First-principles data

Co2 Mn1 Sn1 [Fm-3m], Zn_{Co}, 1 out of 16 | r2SCAN (remark: doubtful) | net μ_spin per cell: 43.43 μ_B
Au8CuSn2 [Immm], neutral C interstitial, 33-atom cell, from the pure elements | r2SCAN+D3(BJ)-ATM | formation energy E_f: 3.4 eV
Ni3P [P1] | PBEsol | DOS near EF (about ±0.4 eV): 0.634 states/eV per atom
Au3 Cu3 Y8 Zn2 [I4/mmm] | HSE06 | calculated E_gap: 0.0 eV
Mo5 Ta2 (0001) surface [R-3m], d_slab = 19.3 Å | r2SCAN+SOC | calculated E_gap: 0.0 eV
YGaI [P-3m1], sheet, 2 layers | r2SCAN+D3(BJ) | mean NN distance: 2.848 Å | z_max − z_min of the atomic positions: 19.50 Å | mean layer spacing: 11.47 Å
Mo5Ag [C2/m], (100) surface, 7.7 Å film | HSE06 | WF: 3.9 eV
Ag2 Hg1 Se3 Si1 Te1 (010) surface [Cm], d_slab = 8.3 Å | r2SCAN+SOC | calculated E_gap: 1.6 eV
PtNi2 [I41/amd], (001) surface, 5.5 Å film | PBEsol+SOC | WF: 5.4 eV
GaAl4P2As3 [Imm2], (100) surface, 7.9 Å film | MS0 (remark: doubtful: it includes the strain energy of another functional's geometry) | surface energy per unit area: 0.9 J m⁻²
delafossite YCuO2 [R-3m], P_{O}, 1 out of 26 | PBEsol | substitutional energy: 5.9 eV
Ge1 La1 Rh1 (11-20) surface [P6_3/mmc], d_slab = 8.5 Å | HSEsol | calculated E_gap: 0.0 eV